| crystal | symmetry | case | method | remark | result |
|---|---|---|---|---|---|
| Sr3Co2O6 | C2/m | - | HSE06 | - | formation energy -2.16 eV/atom |
| double perovskite LiLa2MoO6 | - | - | the RPA on the spins' coupling (on r²SCAN+U's orbitals) | too small to rank the orders | lead of parallel spins by the RPA 1 meV per magnetic atom |
| BaSrSiSe4 | P2_1/m | (10-1) surface plane | r²SCAN+rVV10 | - | ionization potential 4.26 eV |
| CaTeF6 | Fm-3m | - | the RPA on the bulk modulus (on r²SCAN's orbitals) | - | bulk modulus by the RPA 56.6 GPa |
| ScRhTe | F-43m | - | r²SCAN+rVV10 | - | shear modulus 53 GPa; Young's modulus 140 GPa |
| La2CoSi | R3m | - | r2SCAN | - | formation energy -0.43 eV/atom |
| CdBeGe2N4 | I-4 | - | r2SCAN | - | bulk modulus 179 GPa |
| VP2O7 | P2_1 | - | r²SCAN+U | the magnetic order is undecided | magnetic moment 0.10 μB/atom |
| Al2SnO4 | Ama2 | - | derived from the RPA on the volume (on r²SCAN's orbitals) | - | density by the RPA 3.98 g/cm³ |
| MgCo4(TeO3)4Cl2 | C2/c | - | r²SCAN+U+rVV10 | - | volume 14.8 Å³/atom |
| RbNa2P | Fm-3m | - | r²SCAN+rVV10 | - | volume 24.3 Å³/atom |
| manganese orthotellurate | R-3 | - | r²SCAN+U | - | formation energy -1.80 eV/atom |
| CaAu | Cmcm | (101) surface | r2SCAN | - | work function 2.98 eV |
| GdZnIn | P63/mmc | (11-24) surface | r2SCAN | - | work function 3.60 eV |
| γ-calcium orthogermanate | - | - | r2SCAN | - | formation energy -2.80 eV/atom |
| Nb2OsB2 | P4/mnc | - | r2SCAN | - | bulk modulus 300 GPa |
| BaInAs | Pnma | - | r²SCAN+rVV10 | - | density 5.72 g/cm³; energy above competing phases -19 meV/atom; cohesive energy 3.65 eV/atom; states at Fermi level 0.08 per eV per atom |
| Ba2HfO4 | I4/mmm | - | HSE06 | - | computed band gap 4.85 eV |
| Gd2Ni2Al | Immm | - | r2SCAN | - | density 8.05 g/cm³; energy above competing phases -12 meV/atom; cohesive energy 4.65 eV/atom; states at Fermi level 0.71 per eV per atom |
| InAlO3 | P6_3/mmc | - | r2SCAN | - | magnetic moment 0.00 μB/atom |
| K2HgSe2 | I4/mmm | - | r2SCAN | - | density 3.82 g/cm³; energy above competing phases 6 meV/atom; cohesive energy 2.45 eV/atom |
| Ba5SiO4Cl6 | C2/c | - | diffusion Monte Carlo on cohesion (with LDA's fixed nodes) | - | cohesive energy by diffusion Monte Carlo 5.16 eV per atom |
| D019 WCo3 | - | - | r2SCAN | - | bulk modulus 254 GPa |
| MgCdFe4O8 | R3m | - | r²SCAN+U | - | formation energy -1.81 eV/atom |
| Ba3MoO6 | P2_1/c | - | r2SCAN | - | magnetic moment 0.00 μB/atom |
| ZrAgIn | F-43m | - | r2SCAN | - | bulk modulus 100 GPa |
| Ca2Pd2Ge | Fdd2 | - | r2SCAN | - | shear modulus 26 GPa; Young's modulus 69 GPa |
| ZrGe2O6 | P-31m | - | r2SCAN | - | density 5.87 g/cm³; energy above competing phases 35 meV/atom; cohesive energy 5.83 eV/atom |
| MgInGaTe4 | I-4 | - | r²SCAN+rVV10 | - | density 5.12 g/cm³; energy above competing phases -1 meV/atom; cohesive energy 3.09 eV/atom |
| MnNiRhIn | F-43m | - | r2SCAN | - | formation energy -0.37 eV/atom |
| MgWRu2 | Fm-3m | (331) surface plane | r2SCAN | - | surface energy 2.83 J/m2 |
| Sr6BiO8 | Fm-3m | - | r2SCAN | - | formation energy -2.62 eV/atom |